DFT results

1. Ba3Al2GeSi (C2/c): MACE-MPA-0 (machine-learned potential) ΔEf -0.43 eV per atom
2. Ti3V3C5N (P4/mmm, no. 123), neutral C monovacancy (v(C)) (site 1 of 3), 48-atom simulation cell: r²SCAN+D3(BJ)-ATM (remark: doubtful) electronic DOS in a window of about ±0.4 eV centered on the Fermi energy 0.427 states/eV per atom, electron spin polarization in an energy window around EF 1.46 %, total spin magnetic moment of the cell 0.556 μ_B, maximum atom-resolved spin moment 0.939 μ_B
3. CuAl5, (110)-oriented film, thickness ≈ 9 Å, indexed as {111} in the underlying cubic cell, Mg substituted for the outermost Al: HSEsol electronic DOS in a window of about ±0.2 eV centered on the Fermi energy 0.369 states/eV per atom
4. SrCu2Al3 (Cmcm, no. 63), neutral Sr monovacancy (V(Sr)), 24-atom simulation cell, with respect to the elemental phases: r²SCAN+SOC (remark: doubtful: it includes the strain energy of another functional's geometry) E_form 2.31 eV
5. W6Nb5MoPt4 (I-42m, no. 121): r²SCAN computed bandgap 0.00 eV
6. Cs2RhF4Cl2 (I4/mmm, no. 139), (100) facet, 3.5-Å-thick slab: r²SCAN conduction band minimum below the vacuum level 5.73 eV
7. Bi2S3 (R-3c, no. 167), (0001) facet, 6.2-Å-thick slab: r²SCAN+D4 conduction band minimum below the vacuum level 3.62 eV
8. RbAgO2 (Cmcm, no. 63), (100) facet, 4.6-Å-thick slab: GGA-PBEsol conduction band minimum below the vacuum level 2.30 eV